When atomic F adsorbed on Si-terminated tetragonal WSi2(112) precovered with 4.8 Cl per nm² (1.24 nm² cell) is calculated with rev-vdW-DF2 (remark: the surface itself rearranges; the layer rearranges into a higher form than its reference, and a lower one may exist), the smallest bond length between F of the adsorbate and Si of the surface is 1.60 Å.
When adsorbed MoF5 on tetragonal MoSi2(112) (Si termination, 5.6 I/nm² preadsorbed) (surface cell area 1.24 nm²) is calculated with rev-vdW-DF2 (remark: the surface itself rearranges; the layer rearranges into a higher form than its reference, and a lower one may exist; the search may have missed a lower arrangement of the layer), the smallest bond length between F of the adsorbate and Si of the surface is 1.70 Å and the longest Mo–F bond in the adsorbed species is 2.26 Å.